First-principles data

BaSn2Te3 (space group P-3m1) | r²SCAN+rVV10 | ω_max: 144 1/cm | ω_LO,max at Γ: 143 1/cm | mean vibrational frequency: 77 1/cm | Debye temperature from the mean phonon frequency: 148 K | maximum phonon gap width Δω_max: 0 1/cm | vibrational zero-point energy: 14.3 meV/atom
CrF5K2O (space group Cmcm) | r²SCAN+U | ω_max: 1019 1/cm | ω_LO,max at Γ: 1019 1/cm | mean vibrational frequency: 274 1/cm | Debye temperature from the mean phonon frequency: 525 K | maximum phonon gap width Δω_max: 349 1/cm | vibrational zero-point energy: 50.9 meV/atom
Br6CeLi2 (space group P-31m) | r²SCAN+rVV10 | ω_max: 279 1/cm | ω_LO,max at Γ: 278 1/cm | mean vibrational frequency: 126 1/cm | Debye temperature from the mean phonon frequency: 242 K | maximum phonon gap width Δω_max: 30 1/cm | vibrational zero-point energy: 23.4 meV/atom
Ba(ClO3)2 (space group Fdd2) | r2SCAN meta-GGA | ω_max: 1079 1/cm | ω_LO,max at Γ: 1079 1/cm | mean vibrational frequency: 393 1/cm | Debye temperature from the mean phonon frequency: 754 K | maximum phonon gap width Δω_max: 281 1/cm | vibrational zero-point energy: 73.1 meV/atom